DFT results

When gaseous P(vinyl) (name: vinylphosphorus) is calculated with binary-encounter-Bethe (BEB) theory on Hartree-Fock orbitals with an ωB97M-V threshold (remark: not checked against measurements), the electron-impact ionization rate coefficient (Maxwellian electrons, kT = 2 eV) is 3.6e-16 m³/s, the electron-impact ionization rate coefficient (Maxwellian electrons, kT = 3 eV) is 2.6e-15 m³/s, the electron-impact ionization rate coefficient (Maxwellian electrons, kT = 5 eV) is 1.5e-14 m³/s and the electron-impact ionization rate coefficient (Maxwellian electrons, kT = 10 eV) is 6.7e-14 m³/s.